DFT results

According to HSE, NaLiBa2F6 [Fm-3m] has a calculated min. direct gap of 8.48 eV.
At the HSE level, tetragonal CsHg2I5 [No. 140] shows a calculated min. direct gap of 2.36 eV.
At the r2SCAN+rVV10 level, triclinic CsHgSiTe3 [No. 2] shows a calculated min. direct gap of 1.42 eV.
According to HSE, tetragonal Cs2SbI5 [No. 123] has a calculated min. direct gap of 0.63 eV.